formula & symmetry & case & theory & electron affinity (EA) [eV] \\
\hline
SrMgBiI & R-3m & sheet, 1 layer & SCAN & 3.55 \\
orthorhombic InGa₃AlP₅ & Imm2, orthorhombic & (100) surface, 3.9 Å thick & hybrid DFT (HSE06) & 3.48 \\
orthorhombic ScInN₂ & Pmc2₁, orthorhombic & (010) surface, 6.1 Å thick & DFT-LDA & 4.31 \\
CsGeTaS5 & P-1 & (100) surface, 13.2 Å film & DFT (PBEsol) & 4.04 \\